{"formula": "4H-SiC", "sg": "P63mc, No. 186", "case": "vanadium replacing silicon neighboring chlorine replacing carbon, 4H polytype, charge -1, spin 3/2, on the hexagonal site of C and the hexagonal site of Si, about Cs symmetry", "xc": "PBEsol on HSE06 geometries", "net unpaired spin on all carbon atoms combined [electrons]": 0.29, "net unpaired spin on all chlorine atoms combined [electrons]": 0.12, "net unpaired spin on all silicon atoms combined [electrons]": 0.49, "net unpaired spin on all vanadium atoms combined [electrons]": 2.10}